DFT results

With HSE06 (relaxed in HSE06), we obtain for F interstitial in amorphous Ga-Zn-O (Ga:Zn = 2:1) (fluoride site in the -1 state, F bound to 2 Zn (1.97, 2.01 Å), EF at the CB edge, ref. ½F2) (remark: a learned potential made the glass; not checked against measurements; one site in one model) a defect formation energy E^f[X^q] for q = -1 of -3.87 eV.
With LDA, we obtain for wz-AlN:B,La with 8.33% B and 8.33% La as percentages of all cation sites (stress-free, Al40B4La4N48 SQS supercell, one configuration, monodomain) (remark: not checked against measurements) an elastic stiffness C11 of 299 GPa, an elastic stiffness C12 of 123 GPa, an elastic stiffness C13 of 122 GPa, an elastic stiffness C33 of 318 GPa and an elastic stiffness C44 of 89 GPa.
Calculations on the gas-phase reaction HfCpCl3 + Si(NH2)4 → Hf(NH2)Cl3 + Si(NH2)3(cyclo[CHCHCHCHCH]) (second reactant: a molecular model of an amino group; surface modeled: silicon nitride) with ωB97M-V//ωB97X-D3(BJ) (remark: not checked against measurements; another of the model's groups binds in the highest saddle, which may lie too low) yield a TS enthalpy at 298 K relative to separated reactants (singlet pathway, step 2 of 2) of 67.6 kJ mol⁻¹.
With transition-state theory with Eckart tunneling on r2SCAN-D4//ωB97X-D3(BJ), we obtain for the gas-phase silylation Ir(EtCp)(cod) + SiH4 → Ir(SiH3)(cod) + EtCpH (EtCpH: 1-ethylcyclopentadiene, cod: 1,5-cyclooctadiene) (remark: not checked against measurements) a decadic logarithm of the reaction rate constant in cm³ per molecule per second at 100 °C in the high-pressure limit of -32.3, a decadic logarithm of the reaction rate constant in cm³ per molecule per second at 200 °C in the high-pressure limit of -26.8, a decadic logarithm of the reaction rate constant in cm³ per molecule per second at 300 °C in the high-pressure limit of -23.9 and a decadic logarithm of the reaction rate constant in cm³ per molecule per second at 400 °C in the high-pressure limit of -22.3.
Calculations on an H atom (of a hydroxyl; nearest O at 0.968 and 2.74 Å; its O has Ga at 1.94 Å (which has 5 O), Ga at 1.97 Å (5 O)) at interstitial H (charge +1; as a hydroxyl; nearest metals Ga at 2.4 Å, Ga at 2.5 Å, Ga at 3.0 Å, Ga at 3.3 Å and Ga at 3.4 Å) in amorphous Ga2O3 with LAK on r2SCAN geometries (remark: such values missed their lab check, which had only other elements; a learned potential made the glass) yield a NQCC C_Q for ²H of 0.293 MHz and a quadrupolar asymmetry of 0.09.
With LC-ωPBE-D3(BJ)/SMD//B3LYP-D4 with no outer waters, we obtain for the aqueous conversion of [BiF4(H2O)]⁻ (distorted square pyramidal, singlet) to [BiF4]⁻ (seesaw, singlet) (stoichiometry completed with H₂O(l)) (remark: not checked against measurements) a standard Gibbs free energy change at 25 °C of -9.2 kJ mol⁻¹.
Calculations on the removal of one fluorine atom from an isolated CF3OH molecule to leave CF2OH (parent molecule: trifluoromethanol) with r2SCAN-D4//ωB97X-D3(BJ) (remark: not checked against measurements) yield a ΔE_diss(0 K) of 5.30 eV.
With r2SCAN+rVV10, we obtain for the reaction O-H* + Hf(MeCp)2Me(OMe) → O-Hf(MeCp)2(OMe)* + CH4 (Hf(MeCp)2Me(OMe) = methoxo(methyl)bis(methylcyclopentadienyl)hafnium) at a full inhibitor layer of (dimethylamino)trimethylsilane (bound by SiMe3(NMe2) + H* → SiC3H9* + C2H7N; 2.5 per nm²) on non-crystalline HfO2 with 6.7 surface OH groups per square nanometer (lateral cell area: 1.19 nm²) (remark: not checked against measurements; a spectator ligand has slipped on or left its metal; one patch of a glass that a learned potential made) a transition-state energy referenced to the reactants at infinite separation of 1.90 eV, an activation barrier from the adsorbed state of 2.73 eV and an ETS(inhibited) − ETS(uninhibited), each at its best site of 2.53 eV.
With GGA-PBEsol, we obtain for the band of the bend of GeH bonded to three Ge (2 modes per cell) at the reacting site before the step I* + H* → HI(g) (at facing atoms of two dimer rows (Ge-I and Ge-H)) on otherwise clean Ge(001)-2×1 (2.6 nm² cell) (remark: not checked against measurements) an infrared intensity per cell for polarization perpendicular to the surface of 0.0 km/mol.
Calculations on migration of the nitrogen interstitial in cobalt (space group P63/mmc) (ferromagnetic, in the fastest direction, within the (001) plane) with PBEsol + harmonic transition-state theory on rescaled RPBE geometries and vibrations (remark: the same calculation in RPBE missed its lab check on diffusivities) yield a common logarithm of the diffusion constant in m² s⁻¹ at 100 °C of -24.5, a common logarithm of the diffusion constant in m² s⁻¹ at 400 °C of -16.3, a common logarithm of the diffusion constant in m² s⁻¹ at 800 °C of -12.6, an effective activation energy of diffusivity, −kB d(ln D)/d(1/T), at 400 °C of 1.36 eV and a common logarithm of the diffusion frequency factor D₀ in m²/s at 400 °C of -6.2.
With r2SCAN on HSE06 geometries, we obtain for interstitial fluorine (F_i) in low quartz (silica) (defect charge 0, electron spin 1/2, point symmetry ~C1) a summed spin population Σρ(F) of 0.01 electrons, a summed spin population Σρ(O) of 1.00 electrons and a summed spin population Σρ(Si) of -0.01 electrons.
With r2SCAN+rVV10//PBE0-D3(BJ), we obtain for the gas-phase reaction AlH3 → AlH + H2 (remark: the same calculation in ωB97M-V missed its lab check on main-group barriers) a ΔH‡(298 K), single step of 245.3 kJ mol⁻¹.
Calculations on one impact of a neutral 15 eV He atom on bare W(100) (incident along the normal, on a line that passes 1.27 Å from W at the top and 1.01 Å from W 1.5 Å below the top, slab at 0 K, at the moment of the greatest force on the projectile) with r²SCAN (remark: not checked against measurements; one trajectory, not a mean) yield a potential energy V (zero for the slab at rest with the projectile far away) of 13.43 eV.
Calculations on an O atom (neighbours Zn at 1.96 Å (which has 4 O), Zn at 1.99 Å (4 O), Zn at 2.04 Å (4 O), Zn at 2.07 Å (4 O); 2.34 Å from the defect) at interstitial H (charge 0; as H on metal; nearest metals Zn at 1.7 Å, Zn at 2.0 Å, Zn at 2.5 Å, In at 2.6 Å and Zn at 3.0 Å) in amorphous In-Ga-Zn-O (In:Ga:Zn = 5:1:6) with r²SCAN (remark: a learned potential made the glass; the structure isn't a minimum in HSE06; this form is never the stable one in HSE06) yield a contact hyperfine parameter for O-17 of -39.0 MHz, a smallest-magnitude principal component of the oxygen-17 hyperfine interaction of -7.0 MHz, an intermediate-magnitude principal component of the oxygen-17 hyperfine interaction of -8.0 MHz and a largest-magnitude ¹⁷O A-tensor principal component of -102 MHz.
Calculations on an ordered monolayer of the phosphonic acid C12H11O3P (R-PO(OH)2 → RPO3H* + ½ H2, R = biphenyl-4-yl) on clean TiN(100) (coverage 3.74 molecules nm⁻², 1 per surface cell) with rev-vdW-DF2 yield a number of adsorbate–surface bonds averaged over the molecules of 2 per molecule and an average adsorbate–substrate bond length d(O–Ti) of 2.08 Å.
With B2GP-PLYP-D3(BJ)//ωB97X-D3(BJ), we obtain for dissociative electron ionisation of an isolated AuCl(PH3) molecule into AuCl⁺, neutral PH3 and 2 outgoing electrons (remark: not checked against measurements) a reaction threshold energy from thermochemistry at 0 K of 12.91 eV.
Calculations on an ordered monolayer of the phosphonic acid C10H6F17O3P (R-PO(OH)2 → RPO3H* + ½ H2, R = 1H,1H,2H,2H-perfluorodecyl) on bare Cu(100) (2.25 molecules per nm², 1 per cell) with r2SCAN+rVV10 on rev-vdW-DF2 geometries (remark: this kind of calculation missed its lab check; such changes were mostly too negative) yield a ΔΦ of -0.59 eV.
With r²SCAN, we obtain for a substitutional oxygen impurity at the arsenic site (OAs) in aluminum arsenide (charge +1, atom: Al with 1 O at 1.93 Å and 3 As at 2.45 to 2.52 Å, 1.9 Å from the defect) a ground-state partial charge on aluminum from Bader analysis of 2.08 e and a shift in the QTAIM atomic charge of Al from its value in the defect-free crystal of 0.09 e.
Calculations on an O atom (bonded to 2 In and 1 Ga at 1.84 to 2.26 Å) in amorphous In-Ga-Zn-O (In:Ga:Zn = 1:2:1) (sample 2, generated by quenching, no defect introduced) with HSE06 on r2SCAN geometries (remark: such values missed their lab check; a learned potential made the glass; the sign means little, as η is near 1) yield a ¹⁷O NMR quadrupolar coupling parameter C_Q of 4.08 MHz.
Calculations on the gas-phase dissociative ionization e⁻ + XeF3 → XeF2 + F⁺ + 2 e⁻ with r2SCAN-D4//ωB97X-D3(BJ) (remark: not checked against measurements) yield a reaction threshold energy from thermochemistry at 0 K of 18.03 eV.
With HSE06 on r2SCAN geometries, we obtain for an O atom (bonded to 2 In, 1 Ga and 1 Zn; 3.76 Å from the defect) at interstitial H (charge +1; as a hydroxyl; nearest metals In at 2.6 Å, Zn at 2.7 Å, In at 2.7 Å, Ga at 2.7 Å and In at 2.8 Å) in amorphous In-Ga-Zn oxide (In:Ga:Zn = 3:1:1) (remark: such values missed their lab check; a learned potential made the glass) a ¹⁷O NMR quadrupolar coupling parameter C_Q of 3.37 MHz.
With LAK on r2SCAN geometries, we obtain for 4H-SiC (P63mc) with N on 6.25% of the C sites (3.0×10²¹ cm⁻³) (periodic array of neutral dopants, site beside 4 Si (quasi-cubic), at the undoped r2SCAN lattice, site symmetry 3m, no spin-orbit coupling) (remark: the same calculation in HSE06 missed its lab check; another form is close in energy, and other methods may prefer it) a rigid-band optical mass m*_opt along c of the undoped crystal at matched electron density of 1.39 mₑ and a basal-plane (⊥ c) electron conductivity mass of the pristine host under equivalent rigid-band n-type doping of 0.398 mₑ.
With rev-vdW-DF2, we obtain for the band of the umbrella of CH3 bonded to N (2 modes per cell) at the reacting site after the step O-H* + SiMe2(NMe2)2 → O-SiMe2(NMe2)* + HNMe2 on surface-hydroxylated α-Al2O3(0001) with bridge-bonded OH at an areal density of 15.3 nm⁻² (lateral cell size 1.4 nm²) (remark: such values missed their lab check in r2SCAN+rVV10; the product may have lower forms) an intensity-weighted band centre (harmonic) of 1395 cm-1.
With r2SCAN+rVV10, we obtain for the etch step Cl2(g) → Cl (on the site's neighbour Ge and the site's own Ge) + Cl (on the site's own Ge), with the surface's Ge-Ge parted (the first reaction of Cl2 near the Ge-Si back bond of (*Ge)(*Si)GeCl2; once the site has reacted with 1 Cl2) on Si0.5Ge0.5(100)-2×1 with one Cl saturating the dangling bond of each dimer atom (at a site with one Ge that starts bonded to Cl at 2.18, Cl at 2.27, Si at 2.44 and Ge at 2.52 Å, 1.22 nm² cell) (remark: includes the strain of a crowded layer; one random arrangement of the alloy) a transition-state shift in the cell's outward dipole moment, referenced to the surface before the step of -0.03 e Å, a Hirshfeld (stockholder) charge of the reacting germanium atom in the activated complex of 0.19 e and a μ⊥(products adsorbed) − μ⊥(initial surface) per cell, positive toward the vacuum of -0.16 e Å.